GeO8Zr3 [I-42m, tetragonal], +1.6% biaxial strain parallel to (001), zero out-of-plane strain
functional: HSE06@PBE
calculated band gap: 5.89 eV

rocksalt CSi [Fm-3m, cubic]
functional: PBEsol
remark: doubtful: it includes the strain energy of another functional's geometry
energy relative to the R3m phase: 657.5 meV atom⁻¹

CaHf2O6Pb [I-42m, tetragonal]
functional: r2SCAN+rVV10
harmonic mean of the directional hole effective masses: 1.299 m0

Ba3HfO9Ti2 [P4mm, tetragonal], ε_[001] = -2%, uniaxial
functional: r2SCAN+rVV10
harmonic mean of the directional hole effective masses: 1.273 m0
elastic strain energy: 5.134 meV atom⁻¹
uniaxial normal stress (compression negative): -6.397 GPa